First-principles data

Formula  Symmetry  Method  E$_{mix}$ (ref. Cd$_{3}$Zn$_{2}$Se$_{5}$ and Cd$_{3}$Zn$_{2}$Te$_{5}$, both Cm) [meV per atom]
Cd3Zn2Te3Se2  Cm  r2SCAN+D3(BJ)-ATM  15.11